First-principles data

1. CoTi2Si2 in P4/mbm, No. 127, (100)-oriented surface, film 5.9 angstroms in thickness: r²SCAN density of states within about 0.2 eV of the Fermi level 0.735 states/eV per atom
2. VPt2S4Te2 in C2/m, No. 12, nanosheet, 1-layer: r²SCAN (remark: doubtful) density of states within about 0.2 eV of the Fermi level 0.155 states/eV per atom, spin polarisation near the Fermi level 70.71 %, largest spin moment on one atom 1.361 μB